DFT-PBEsol gives a (101)-oriented surface of VNi8 (space group I4/mmm) (film thickness 9.4 Å) a work function of 4.90 eV.
DFT-HSE06 gives the (0001) surface of TaAlSi (space group P3212) (11.2 Å film) a work function of 3.98 eV.
optPBE-vdW predicts that a (001)-oriented surface of LaIn3Bi2 (space group C2/c) (film thickness 9.2 Å) has a work function of 3.99 eV.
HISS predicts that an isolated sheet of ZrTiSe2Te2 (space group Pm) (2L) has a work function of 5.08 eV.
DFT (LDA) predicts that a (100)-oriented surface of ZrTaSi (space group P4/nmm) (film thickness 7.6 Å) has a work function of 4.22 eV.
DFT-PBEsol gives a (10-10)-oriented surface of Sr3RhIn3Sn2 (space group P-62m) (film thickness 13.3 Å) a work function of 3.14 eV.
MGGAC predicts that the (101) surface of Hf5SnSb2 (space group I4/mcm) (12.5 Å film) has a work function of 4.02 eV.
HLE17 predicts that an isolated sheet of NbW4S5Se5 (remark: doubtful) has a work function of 6.91 eV.
DFT-PBEsol predicts that the (101) surface of Sc3Ir2Zn (space group P4/mmm) (12.1 Å film) has a work function of 3.86 eV.
rMS-RPBEl predicts that a (11-20)-oriented surface of Mg8ScPt6 (space group R-3) (film thickness 7.7 Å) has a work function of 3.86 eV.
DFT-PBEsol gives Cl substituting for S (site 2 of 2) in a sheet of W3MoS4Te4 (1 in 12) (remark: doubtful) a work function of 3.83 eV.
DFT-r2SCAN gives a (001)-oriented surface of MgRh4Se8 (space group F-43m) (film thickness 15.6 Å) a work function of 5.58 eV.
DFT (LDA) gives a (100)-oriented surface of Nb6Mo (space group C2/m) (film thickness 5.1 Å) a work function of 3.82 eV.
r2SCAN+D3(BJ) gives a (100)-oriented surface of Ti5Zn2Al (space group I4/mmm) (film thickness 7.9 Å) a work function of 3.94 eV.
DFT-PBEsol gives a (010)-oriented surface of NbRu3Ni2Al4 (space group Amm2) (film thickness 4.2 Å) a work function of 4.83 eV.
DFT-r2SCAN gives a (100)-oriented surface of Ba2ScO4 (space group I4/mmm) (film thickness 6.2 Å) a work function of 4.46 eV.